First-principles data

Hf on Si's site next to Mg on Si's site in beta-Si3N4 (space group P63/m) (charge 0) was studied in DFT (r2SCAN), where its atoms-in-molecules (AIM) charge of one nitrogen atom 4.5 Å from the defect's center equals -2.30 e.

An N atom (in H3N2; bonded to 2 H and N, and to Al of the surface; donating an H bond to N) of the adsorbed product of the step N2H4 → NHNH2* + H* (N2H4 dissociates at a bond to H) on clean AlN(10-10) slab (surface coverage 1.08 nm⁻²) was studied in r2SCAN on r2SCAN+rVV10 geometries (remark: the product may have lower forms), where its N Bader charge (ground state) equals -1.03 e, its Bader atomic charge q(N) in the core-hole final state, hole charge counted equals -1.09 e and its adsorbate Bader electron gain in the core-hole state (overstates charge transfer) equals 0.22.